First-principles data

| Crystal | Space group | Functional | B0 [GPa] |
|---|---|---|---|
| GaCrMoO6 | P42nm | r2SCAN+U | 222 |
| lanthanum aluminum silicide (LaAl2Si2) | P-3m1, No. 164 | r²SCAN | 77 |